Formula; Space group; System; Theory; Shortest distance from Br to the nearest Br [Å]; Shortest distance from Br to the nearest Ta [Å]; Shortest distance from Ta to the nearest Ta [Å]
Ta; Im-3m; randomly placed Br atoms on Ta sites, 6.0 per 100 lattice sites; GGA-PBEsol; 3.21; 2.57; 2.65